According to r2SCAN meta-GGA, Cu2HgSnSe2S2 (space group #42) ((001) plane strained biaxially by +1.6%, remaining dimensions unchanged) has a strain energy E_s of 4.560 meV/atom and a mean in-plane normal stress in the tension-positive convention of 2.089 GPa. According to rev-vdW-DF2, TiSi (space group P4/mmm) (on the lattice of TiAl) (remark: doubtful) has an electronic DOS in a window of about ±0.2 eV centered on the Fermi energy of 0.625 states/eV per atom. At the PET-OMAD-S (machine-learned potential) level, YHf3N4 (space group P63/mmc) shows a bulk modulus B of 229 GPa. At the DFT-LDA level, SrCoCuZn (space group #160) (same cell size and shape as SrPdCuZn) shows a net magnetic moment μ of 0.13 μ_B/atom. At the rVV10 level, C6H5I2N (space group #19) (biaxially strained by +1% in the (010) plane) shows an electron effective mass m* of 1.84 m_0. According to SevenNet-l3i5 (machine-learned potential), MgZn2Se3 (space group #119) has a lowest optical-branch frequency at the BZ center (negative for an imaginary mode) of 58.23 1/cm. At the r2SCAN meta-GGA level, Al3GaP4S12Se4 (space group #1) (biaxially strained by -0.5% in the (001) plane) shows a largest Al–ligand distance in the first coordination shell of 2.396 Å and a strain component in the direction normal to (001) of 0.402 %. According to GAM, NiN4H6O4 (space group C2/m) (at 2 GPa) (remark: doubtful) has an electron effective mass m* of 1.83 m_0.